Simulation summary

Compound & Symmetry & Method & Remark & Formation energy per atom [eV atom⁻¹] \\
\hline
ordered Ga$_{0.2}$Al$_{0.8}$As & R3m, rhombohedral & DFT-PBEsol & - & -0.41 \\
Nb$_{2}$W$_{5}$ & C2/m, monoclinic & PBE+rVV10L & doubtful: it includes the strain energy of another functional's geometry & -0.04 \\